Hg2GeS4 in I-42m
functional: r2SCAN
magnetic moment per atom: 0.0 μ_B/atom